HfZrO4 (Pc), C on O's site, on the O site with 1 Hf + 2 Zr neighbours at a mean 2.11 Å, net spin 0 μB at charge 0 and 1 μB at charge -1, in a metastable form at charge -1; hybrid DFT (HSE06) (remark: one charge is never the lowest (negative U); a lower electronic state was found; from an extrapolated curve; such values missed their lab check); E(q = -1, R_eq of q = 0) − E(q = -1, R_eq of q = -1): 3.01 eV
C_O with added H near the a-SiO2/a-InGaZnO4 interface, depth in a-InGaZnO4 = 2.2 Å, relative to interface 2; DFT (r2SCAN) (remark: one site in one model; one charge is only metastable; the glass itself may hold the carrier; the passivant doesn't stay bonded at the defect; includes a wider rearrangement of the stack; an unsure charge correction; the same calculation in HSE06 missed its lab check); E_t − E_v (+7/+5), a-InGaZnO4: 2.07 eV; E_t − E_v (+7/-1), a-InGaZnO4: 1.88 eV
GaN:Zn,W (37.5 and 12.5 cat%, respectively), layered hexagonal structure with the layers fixed flat, zero external stress, random alloy modelled by one Ga24Zn18W6N48 SQS; DFT (r2SCAN) (remark: not checked against measurements; an electronic state is unsure); unit-cell parameter a: 3.353 angstrom; c-axis length: 4.781 angstrom
TiSi (Pnma), Ru replacing Si, chemical-potential range limited by precipitation of the pure elements or by vacancies forming spontaneously, without other compounds as competing phases; optB86b-vdW on r²SCAN geometries (remark: not checked against measurements); solution energy of Ru under Ti-rich conditions, relative to bulk Ru: 0.05 eV; solution energy of Ru under Si-rich conditions, relative to bulk Ru: 1.60 eV
antiferrodistortive SrTiO3, Os replacing Ti, charge +3, spin 1/2, about C1 symmetry, nucleus: Ti with 6 O at 1.86 to 2.11 Å, 4.0 Å from the atom with the most spin, mean of 2 alike; hybrid DFT (HSE06) (remark: hardly checked against measurements for such a metal; some of the distortion may be the host's own); principal value of A(⁴⁷Ti) with the smallest magnitude: 0.53 MHz; intermediate-magnitude principal value of the ⁴⁷Ti hyperfine tensor: 0.59 MHz; ⁴⁷Ti principal hyperfine coupling constant (largest in magnitude): 0.61 MHz; core-polarization (CP) term of the ⁴⁷Ti contact hyperfine interaction: -0.02 MHz
product complex of the vapor-phase ligand redistribution WH(O)Cl3 + AlH3 → WH2(O)Cl2 + AlH2Cl, spin singlet; ωB97X-V; bond length d_O–Al of the additional bond between the two reacting species: 1.88 angstrom; bond order (Mayer) of the additional O···Al bonding interaction between the reactants: 0.62; q_Hirshfeld (first reactant fragment): -0.07 e
GaN, complex of Li replacing Ga and Sc replacing Ga, charge 0, spin 1, about Cs symmetry, nucleus: Sc with 4 N at 2.02 to 2.11 Å, part of the defect, 4.61 Å from the atom with the most spin; hybrid DFT (HSE06) (remark: not checked against measurements; the sign means little, as η is near 1); C_Q(⁴⁵Sc): -11.2 MHz; asymmetry parameter η: 0.92
Hf0.5Zr0.5O2 (polar orthorhombic, No. 29) doped with Si and Ce on 3.12% and 3.12% of the cation sites respectively, fully relaxed, one Hf15Zr15SiCeO64 special quasirandom structure (SQS), single-domain, x_1 along the long axis and x_3 along P, with P referenced to fluorite; DFT (LDA) (remark: not checked against measurements); piezoelectric coefficient d33: -3.0 pm/V; piezoelectric coefficient d31: -0.8 pm/V; piezoelectric coefficient d32: -2.5 pm/V; piezoelectric coefficient d15: -0.8 pm/V; piezoelectric coefficient d24: 9.1 pm/V; d33,f with in-plane substrate clamping, along c: -4.21 pm/V
amorphous ternary oxide containing indium and gallium in a mole ratio of 1 to 2, O atom (neighbours Ga at 1.79 Å (which has 4 O), Ga at 1.97 Å (5 O), In at 2.11 Å (6 O)), pristine, quenched model 7, 1 eV broadening, energies calibrated against the measured ZnO peak; r²SCAN with a full core hole (remark: not checked against measurements; a learned potential made the glass); O K-edge XAS peak cross-section (1st of 4 peaks): 1.15 Mb; O K-edge XANES peak height (absolute cross section, 2nd of 4 peaks): 0.90 Mb; σ_peak (O K-edge XAS, peak 3 of 4): 0.73 Mb; O K-edge NEXAFS peak height (absolute cross section, 4th of 4 peaks): 0.43 Mb
aqueous conversion of [Ce(HO2)(O2)(H2O)5]⁺ (roughly capped square antiprismatic, singlet, ligand bound by 3 O and 1 OH, protonated at coordinated O) to [Ce(HO2)(O2)(H2O)3]⁺ (capped trigonal prismatic, singlet, ligand bound by 3 O and 1 OH, protonated at coordinated O), balanced by liquid water; ligand, in any protonation state: peroxide; ωB97M-V/SMD//B3LYP-D4 with no outer waters (remark: not checked against measurements); Gibbs energy change under standard-state conditions at 25 °C: 6.2 kJ/mol
clean In0.5Ga0.5As(110) surface, Cl atom (bonded to Hf; one of 2 alike) of intact adsorbed HfCl4, surface concentration Γ = 0.69 nm⁻²; HSE06 ΔSCF on r²SCAN+rVV10 geometries (remark: its lab check passed, but had no case like this; the alloy is an ordered stand-in); E_B(Cl 2p3/2) (adsorbate-free surface E_vac = 0, calibrated to one experimental line): 203.61 eV
HCOOH over fluorinated c-In2O3(111) (bixbyite, 3.4 F_br per nm²), coverage 0.56 per nm², reacted: split into CHO2 (on In) and H (on O), 1 O-H bond opened; rev-vdW-DF2//r²SCAN+rVV10 (remark: not checked against measurements; other products may be lower); adsorption energy of the reacted state relative to the gas-phase molecule (negative if exothermic): -1.55 eV
rutile TiO2 (P42/mnm), vanadium replacing Ti, charge -1, spin 1, about D2h symmetry, nucleus: V with 6 O at 2.00 to 2.01 Å, part of the defect and with the most spin; DD-PBE0 on HSE06 geometries (remark: not checked against measurements); ⁵¹V quadrupolar coupling constant: 7.30 MHz
In-Ga-Zn oxide (amorphous, 3:1:1 metal atomic ratio), Ga atom (bonded to 4 O; 3.98 Å from the defect) at an O vacancy with one H 3.4 Å away (charge -1; as H on metal; the missing O was bonded to 2 In, 1 Ga and 1 Zn; the metals nearest to the vacant site are In at 1.9 Å, In at 1.9 Å, In at 2.5 Å, Zn at 2.5 Å and Ga at 3.3 Å); DFT (r2SCAN) (remark: not checked against measurements; a learned potential made the glass; metals trap two of the electrons, and in HSE06 such forms are almost never as stable as charge +1; without the cell's charged background, about 0.2 eV higher per unit of positive charge; with the core hole its sign may differ); initial-state Ga 1s core-level binding energy shift relative to the Ga average in the defect-free film: -0.21 eV; initial-state gallium 1s core-electron binding energy minus that of the same atom without the defect: -0.13 eV
H interstitial in 4:1:1 (In:Ga:Zn) amorphous In-Ga-Zn oxide, 174-atom supercell, sample 1; HSE06 (relaxed in HSE06) + transition-state theory with r²SCAN prefactors (remark: a learned potential made the glass; the activation energy is too high, to judge by measurements); log₁₀(D₀ / cm² s⁻¹) for charge state +1, 100–400 °C: -0.8
adsorbed NH2 on clean TaC(100), molecularly adsorbed at 0.78 per nm²; RPBE; minimum N-Ta distance between adsorbate N and surface Ta: 2.03 angstrom
In3AlAs4 (P-43m), Nb replacing Al, ordered alloy, under the most favorable growth conditions for the defect, Δμ_Nb = -0.91 eV and Δμ_Al = -0.49 eV relative to the elemental phases; r²SCAN+rVV10 with HSE06 band edges (remark: not checked against measurements); formation energy (charge +2, Fermi level at VBM): 1.37 eV; formation energy (charge +1, Fermi level at VBM): 1.67 eV; formation energy (charge 0, Fermi level at VBM): 2.24 eV; formation energy (charge -1, Fermi level at VBM): 4.07 eV; formation energy with the Fermi level at midgap: 2.19 eV
wurtzite Al0.67Sc0.33N(0001) film sandwiched between two Ni(111) electrodes under short-circuit boundary conditions, single-domain ordered-alloy slab with 8 cation planes, minority cations forming zigzag chains, fcc nickel strained to fit the slab, atomically abrupt interfaces; PBEsol on r²SCAN+rVV10 geometries (remark: the same calculation in HSE06 missed its lab check); electron Schottky barrier height with polarization pointing away from the interface: 1.29 eV; electron injection barrier at the electrode to which the polarization points: 1.39 eV; hole barrier Φ_h at the interface with negative bound polarization charge: 1.52 eV; hole SBH at the interface on the head side of the polarization vector: 1.42 eV
amorphous In-Ga-Zn oxide (In:Ga:Zn = 2:1:3), O atom (bonded to 3 In and 1 Zn; 3.14 Å from the defect) at an O vacancy (charge 0; the missing O was bonded to 3 In; nearest metals In at 1.9 Å, In at 2.0 Å, In at 2.6 Å, Ga at 2.7 Å and Ga at 3.2 Å); HSE06 on r²SCAN geometries (remark: such values missed their lab check; a learned potential made the glass); ¹⁷O NMR quadrupolar coupling parameter C_Q: 2.31 MHz
reaction Rh(acac)(CO)2* → Rh(CO)2* + acac* on Rh(211) precovered with 7.9 NH per nm², 1.78 nm² cell, acac: acetylacetonate; harmonic transition-state theory on r²SCAN+rVV10//rev-vdW-DF2 (remark: the same calculation in rev-vdW-DF2 missed its lab check on clean surfaces' barriers; DFT didn't follow the whole path; the slab's lower magnetic state isn't used; may be too fast, as any rise to the separated fragments isn't counted); log10 of the forward rate constant in s⁻¹ at 200 °C: 0.5; log10 of the forward rate constant in s⁻¹ at 300 °C: 2.9; log10 of the forward rate constant in s⁻¹ at 400 °C: 4.6; decadic logarithm of the reactive sticking coefficient at 300 °C in the absence of blocking by the layer: 0.0
amorphous ternary oxide containing gallium and zinc in a mole ratio of 1 to 5, O atom (bonded to 4 Zn; 3.21 Å from the defect) at an O vacancy holding two H (charge +2; as one H on metal and a hydroxyl; the missing O was bonded to 1 Ga and 3 Zn; nearest metals Ga at 1.8 Å, Zn at 1.9 Å, Zn at 2.5 Å, Ga at 3.2 Å and Zn at 3.2 Å); LAK on r²SCAN geometries (remark: such values missed their lab check; a learned potential made the glass); ¹⁷O NMR quadrupolar coupling parameter C_Q: -0.92 MHz
TaN(001)–amorphous Al2O3–TaN(001) junction, O atom (bonded to 2 Al at 1.70 to 1.74 Å with an angle of 126°; 4.0 Å into the amorphous Al2O3 from the electrode's outer plane) in a stack; LAK ΔSCF on r²SCAN geometries (remark: atoms' shifts narrowly missed their lab check; one small model of the interface; the stack has a lower, rebuilt form; the oxide's binding energies are probably too high); O 1s XPS peak position in binding energy (E_F = 0, calibrated to one measured peak): 531.98 eV
4H-SiC, Pd replacing C, polytype 4H, site C_h, charge state 0, N_def = 1E20 cm^-3; HSE06 (partly with r²SCAN force constants) + T-matrix and Boltzmann transport (remark: the same calculation in r2SCAN missed its lab check; from a small supercell, whose images affect the defect strongly); ⟨τ_ph-def⁻¹⟩ at 2 THz (IFC perturbation only): 0.33 ns⁻¹; ⟨τ_ph-def⁻¹⟩ at 3 THz (IFC perturbation only): 1.9 ns⁻¹; ⟨τ_ph-def⁻¹⟩ at 4 THz (IFC perturbation only): 7.9 ns⁻¹; ⟨τ_ph-def⁻¹⟩ at 6 THz (IFC perturbation only): 130 ns⁻¹; ⟨τ_ph-def⁻¹⟩ at 8 THz (IFC perturbation only): 150 ns⁻¹; ⟨τ_ph-def⁻¹⟩ at 12 THz (IFC perturbation only): 110 ns⁻¹
InP(110) clean surface, reaction WF6 → WF5* + F* (dissociative adsorption), periodic surface cell, 1.47 nm²; rev-vdW-DF2//r²SCAN+rVV10 (remark: not checked against measurements); binding energy before reaction (negative if bound): -0.57 eV; energy of the product relative to the separated reactants: -0.29 eV